Task: estimate the r2SCAN on HSE06 geometries result for substitutional N neighboring substitutional C in diamond cubic silicon (charge 0, spin 1/2, about C3v symmetry, nucleus: C with 3 Si at 1.90 Å, part of the defect and with the most spin) (remark: sensitive to the k-mesh; rough, as it's sensitive to the k-mesh; in a test radical the isotropic part was over 25% off the all-electron value).
Answer: isotropic HFCC for ¹³C 91.8 MHz and axial component b of the carbon-13 hyperfine tensor (A∥ = a + 2b) 41.7 MHz

Q: What does harmonic transition-state theory on RPBE//rev-vdW-DF2 give for dissociation of adsorbed Al(CH3)2ClI into Al(CH3)2Cl* and I* on Al-terminated Al3Ta(110) (remark: an earlier saddle may be higher; only an estimate, as no saddle converged)?
A: The log10(kf/s⁻¹) at 200 °C is 7.3, the log10(kf/s⁻¹) at 300 °C is 8.0, the log10(kf/s⁻¹) at 400 °C is 8.5 and the 300 °C reverse rate constant per site at unit coverages, log10(k/s⁻¹) is 7.2.

Q: What does PBEsol + Boltzmann transport with a constant mean free path give for cubic Pt3Zr (r2SCAN structure) (remark: the same calculation in r2SCAN missed its lab check; the mean Hall coefficient's sign depends on the scattering that is assumed)?
A: The weak-field ordinary Hall coefficient at 295 K is -31.7 ×10⁻¹⁰ m³/C.

Task: estimate the GGA-PBEsol result for a rocksalt-structured MgO/BeO superlattice with (111) interfaces (4 and 2 cation planes in turn, stress-free, space group Cm, pseudocubic axes a ≤ b ≤ c) (remark: not checked against measurements; the rock-salt cell is partly reconstructed; functionals give different space groups).
Answer: lattice parameter a 3.895 angstrom, unit cell parameter b 4.242 angstrom, cell length c 4.280 angstrom, unit-cell volume per formula unit (V/Z) 17.63 Å3 and max(abs(α − 90°), abs(β − 90°), abs(γ − 90°)) 4.0 °